Ag$_2$CdSiTe$_3$S [Cm] by perturbation theory (r2SCAN) -> electronic contribution to the dielectric constant as entered in AMSET 8.4
rhombohedral SbSiTe3 [R-3], temperature: 600, bands: hse06, carriers: electrons, doping: 19 by perturbation theory (r2SCAN) -> electronic contribution to the dielectric constant as entered in AMSET 15.7
SnGe$_4$Te$_5$ [R3m], temperature: 600, bands: hse06, carriers: holes, doping: 19 by perturbation theory (r2SCAN) -> electronic contribution to the dielectric constant as entered in AMSET 38.9
La$_2$YAlTe$_6$ [Cmc2$_1$], temperature: 900, bands: hse06, carriers: holes, doping: 19 by perturbation theory (r2SCAN) -> electronic contribution to the dielectric constant as entered in AMSET 8.1
PbSnS$_2$ [P2$_1$/c], temperature: 600, bands: hse06, carriers: electrons, doping: 19 by perturbation theory (r2SCAN) -> electronic contribution to the dielectric constant as entered in AMSET 11.8
Ba$_3$AlN$_3$ [P2$_1$/c], temperature: 900, bands: hse06, carriers: holes, doping: 19 by perturbation theory (r2SCAN) -> electronic contribution to the dielectric constant as entered in AMSET 7.1
SnGeTe$_2$ [P2$_1$/m] by perturbation theory (r2SCAN) -> electronic contribution to the dielectric constant as entered in AMSET 19.2
KSnSb [P3m1], temperature: 600, bands: hse06, carriers: electrons, doping: 19 by perturbation theory (r2SCAN) -> electronic contribution to the dielectric constant as entered in AMSET 10.1
Ge$_4$Te$_3$S [R-3m], temperature: 600, bands: hse06, carriers: holes, doping: 19 by perturbation theory (r2SCAN) -> electronic contribution to the dielectric constant as entered in AMSET 19.5
rhombohedral Bi2Te3 [R-3m], temperature: 600, bands: hse06, carriers: holes, doping: 19 by perturbation theory (r2SCAN) -> electronic contribution to the dielectric constant as entered in AMSET 24.0
GaGeO$_2$N [C2/m], temperature: 300, bands: hse06, carriers: electrons, doping: 19 by perturbation theory (r2SCAN) -> electronic contribution to the dielectric constant as entered in AMSET 4.5
Sn$_5$TeS$_4$ [Cmc2$_1$], temperature: 600, bands: hse06, carriers: holes, doping: 19 by perturbation theory (r2SCAN) -> electronic contribution to the dielectric constant as entered in AMSET 11.9
BaCeAs$_2$ [R-3m], temperature: 600, bands: hse06, carriers: holes, doping: 19 by perturbation theory (r2SCAN) -> electronic contribution to the dielectric constant as entered in AMSET 14.0
Ge13Te10S3 [R3], temperature: 300, bands: hse06, carriers: holes, doping: 19 by perturbation theory (r2SCAN) -> electronic contribution to the dielectric constant as entered in AMSET 29.4
half-Heusler ZrPtPb, temperature: 900, bands: hse06, carriers: holes, doping: 19 by perturbation theory (r2SCAN) -> electronic contribution to the dielectric constant as entered in AMSET 18.3
cesium antimony bromide [P-3m1], temperature: 300, bands: hse06, carriers: holes, doping: 19 by perturbation theory (r2SCAN) -> electronic contribution to the dielectric constant as entered in AMSET 4.3
Ba$_2$SiSb$_2$As$_2$ [Fdd2], temperature: 300, bands: hse06, carriers: electrons, doping: 19 by perturbation theory (r2SCAN) -> electronic contribution to the dielectric constant as entered in AMSET 11.9
Ag2HgSiTe4 [Pmn21] by perturbation theory (r2SCAN) -> electronic contribution to the dielectric constant as entered in AMSET 10.6
Rb$_2$CdZn$_2$Sn$_2$Sb$_6$ [I-42m], temperature: 600, bands: hse06, carriers: holes, doping: 19 by perturbation theory (r2SCAN) -> electronic contribution to the dielectric constant as entered in AMSET 18.9
Y$_2$Sc$_2$Te$_3$Se$_2$S$_2$ [P-1], temperature: 600, bands: hse06, carriers: holes, doping: 19 by perturbation theory (r2SCAN) -> electronic contribution to the dielectric constant as entered in AMSET 20.4
SrNiC$_2$ [P4$_1$], temperature: 600, bands: hse06, carriers: electrons, doping: 19 by perturbation theory (r2SCAN) -> electronic contribution to the dielectric constant as entered in AMSET 10.6
AuSbTe [C2/c], temperature: 600, bands: hse06, carriers: holes, doping: 19 by perturbation theory (r2SCAN) -> electronic contribution to the dielectric constant as entered in AMSET 37.0
Ag$_2$CdNiO$_4$ [P2/c], temperature: 600, bands: hse06, carriers: electrons, doping: 19 by perturbation theory (r2SCAN+U) -> electronic contribution to the dielectric constant as entered in AMSET 10.7
Zn$_4$GeO$_6$ [I-42d], temperature: 300, bands: hse06, carriers: electrons, doping: 19 by perturbation theory (r2SCAN) -> electronic contribution to the dielectric constant as entered in AMSET 3.7